Crystal  Space group  Case  Functional  Remark  Result
LiO₃Ru  #148  -  PBEsol+DMFT  -  largest paramagnetic-state d-shell local moment at long times 1.208 μB; largest instantaneous d-shell magnetic moment 2.012 μB
FeNi₄Pd₄  #139  -  PBEsol+DMFT  -  largest paramagnetic-state d-shell local moment at long times 2.864 μB; largest instantaneous d-shell magnetic moment 3.004 μB
NiTe₂  #166  -  PBEsol+DMFT  -  largest paramagnetic-state d-shell local moment at long times 0.086 μB; largest instantaneous d-shell magnetic moment 1.013 μB; mass enhancement m*/m 1.146
L21 AlCo₂Fe  -  -  PBEsol+DMFT  -  largest paramagnetic-state d-shell local moment at long times 2.557 μB; largest instantaneous d-shell magnetic moment 2.770 μB
Au₁₀PdW₂Zn₃  #38  -1% biaxial strain parallel to (001)  PBEsol+DMFT  -  largest paramagnetic-state d-shell local moment at long times 0.011 μB; largest instantaneous d-shell magnetic moment 0.663 μB; mass enhancement m*/m 1.002
F₆MnTi  #225  -0.5% biaxial strain parallel to (111)  PBEsol+DMFT  -  largest paramagnetic-state d-shell local moment at long times 4.892 μB; largest instantaneous d-shell magnetic moment 4.903 μB
InMnTi₂  #123  -  PBEsol+DMFT  -  largest paramagnetic-state d-shell local moment at long times 0.107 μB; largest instantaneous d-shell magnetic moment 1.843 μB; mass enhancement m*/m 1.224
Cu3As2O8  P-1  -  PBEsol+DMFT  not the ground state  largest paramagnetic-state d-shell local moment at long times 0.900 μB; largest instantaneous d-shell magnetic moment 0.959 μB